First-principles data

When a C atom (in C5MoO5; bonded to O and Mo, and to 3 Ta of the surface; one of 3 alike) of the adsorbed product of the step Mo(CO)6 → Mo(CO)5* + CO* on bare Ta(110) slab (adsorbed at an areal density of 0.81/nm²) is calculated with r2SCAN ΔSCF on r2SCAN+rVV10 geometries (remark: its lab check passed, but had no case like this; the product may have lower forms), the binding energy of the C 1s photoemission line (zero at the Fermi level, calibrated using one measured line) is 284.33 eV. We ran r2SCAN ΔSCF on r2SCAN+rVV10 geometries on a C atom (in C8H25HfN4; bonded to 3 H and N; C-N 1.46 Å; one of 2 alike) of reacted Hf(NMe2)4 (turned into C8H25HfN4 (with H from the slab, on O)) on (100) surface of Si₀.₅Ge₀.₅ with each dimer capped by OH at silicon and H at germanium, the groups alternating sides along the row (adsorbed at an areal density of 0.82/nm²) (remark: its lab check passed, but had no case like this; one random arrangement of the alloy; other products may be lower) and found that its C 1s core-level binding energy (CLBE, from the surface's pre-adsorption vacuum level, aligned to one measured peak) is 289.59 eV. We ran RPBE ΔSCF on r2SCAN+rVV10 geometries on a C atom (in a molecule with no bond to the surface; bonded to H and 2 C; one of 5 alike) of intact adsorbed PhSH on H_fcc/Ru(0001) at θ_H = 1 (adsorbed at an areal density of 0.99/nm²) (remark: its lab check passed, but had no case like this; a charge-transfer final state, so the main line may lie higher) and found that its binding energy of the C 1s photoemission line (zero at the Fermi level, calibrated using one measured line) is 284.23 eV. When a C atom (in C5O5W; bonded to O and W, and to Ir of the surface; one of 2 alike) of the adsorbed product of the step W(CO)6 → W(CO)5* + CO* on bare Ir(111) slab (adsorbed at an areal density of 0.98/nm²) is calculated with RPBE ΔSCF on r2SCAN+rVV10 geometries (remark: its lab check passed, but had no case like this; the product may have lower forms), the binding energy of the C 1s photoemission line (zero at the Fermi level, calibrated using one measured line) is 285.38 eV. When a C atom (bonded to 3 F and C; C-F 1.33 to 1.37 Å, C-C 1.53 Å) of intact adsorbed hexafluoroacetylacetone (enol) on hydroxylated (001) surface of monoclinic HfO₂ with 7.6 bridging OH groups per nm² (adsorbed at an areal density of 0.95/nm²) is calculated with HSE06 ΔSCF on r2SCAN+rVV10 geometries (remark: its lab check passed, but had no case like this; at best metastable, as a reacted form is lower), the C 1s core-level binding energy (CLBE, from the surface's pre-adsorption vacuum level, aligned to one measured peak) is 297.54 eV. We ran r2SCAN ΔSCF on r2SCAN+rVV10 geometries on a C atom (in C5H7O2; bonded to O and 2 C, and to Rh of the surface; one of 2 alike) of the adsorbed product of the step Cu(acac)2 → Cu(acac)* + acac* on bare Rh(111) slab (adsorbed at an areal density of 1.01/nm²) (remark: its lab check passed, but had no case like this; the product may have lower forms) and found that its binding energy of the C 1s photoemission line (zero at the Fermi level, calibrated using one measured line) is 284.95 eV. When a C atom (in C4H11N; bonded to 3 H and C; one of 3 alike) of reacted tBuNH2 (bonded to the surface, from which Cl came loose) on Si(100)-(2×1) with two Cl atoms per dimer, one at each end (adsorbed at an areal density of 0.85/nm²) is calculated with HSE06 ΔSCF on r2SCAN+rVV10 geometries (remark: other products may be lower), the C 1s core-level binding energy (CLBE, from the surface's pre-adsorption vacuum level, aligned to one measured peak) is 290.37 eV. When a C atom (bonded to 2 H and 2 C; one of 2 alike) of intact adsorbed BuPO3H2 on hydroxylated monoclinic ZrO2(-111), with 4.5 bridging OH per nm² (coverage 0.75 per nm²) is calculated with HSE06 ΔSCF on r2SCAN+rVV10 geometries (remark: its lab check passed, but had no case like this; at best metastable, as a reacted form is lower), the C 1s core-level binding energy (CLBE, from the surface's pre-adsorption vacuum level, aligned to one measured peak) is 290.17 eV.